* protonolysis reaction RuOF4(g) + N2H4(g) → RuO(NH2NH)F3(g) + HF(g): transition-state theory with Eckart tunneling on ωB97M-V//ωB97X-D3(BJ) (remark: this method missed its lab check on rates; in ωB97M-V at 300 °C it's limited by collisions, so only an upper bound; overstated, as the saddle lies below the reactants) log10 of the rate constant in cm³ molecule⁻¹ s⁻¹ (100 °C, high-pressure limit) -9.4, log10 of the rate constant in cm³ molecule⁻¹ s⁻¹ (200 °C, high-pressure limit) -9.3, log10 of the rate constant in cm³ molecule⁻¹ s⁻¹ (300 °C, high-pressure limit) -9.4, log10 of the rate constant in cm³ molecule⁻¹ s⁻¹ (400 °C, high-pressure limit) -9.6
* the gas-phase ligand exchange Ta(CH3)3Cl2 + Si2H6 → TaH(CH3)3Cl + SiH3SiH2Cl: transition-state theory with Eckart tunneling on r²SCAN-D4//ωB97X-D3(BJ) (remark: not checked against measurements) log10 of the rate constant in cm³ molecule⁻¹ s⁻¹ (100 °C, high-pressure limit) -30.1, log10 of the rate constant in cm³ molecule⁻¹ s⁻¹ (200 °C, high-pressure limit) -26.8, log10 of the rate constant in cm³ molecule⁻¹ s⁻¹ (300 °C, high-pressure limit) -24.6, log10 of the rate constant in cm³ molecule⁻¹ s⁻¹ (400 °C, high-pressure limit) -23.0